compound; symmetry; case; functional; volume [Å³ per atom]
AuCuS2F2; P2/c, no. 13; 2:2 superlattice; DFT-LDA; 15
MgZnO2; P3m1; 3 + 3 superlattice; r²SCAN; 12
VSc2PO8; I-4m2, no. 119; 1:1 superlattice; HSE; 11
B4SbAsP2; Pm, no. 6; 1:1 superlattice; HSE; 13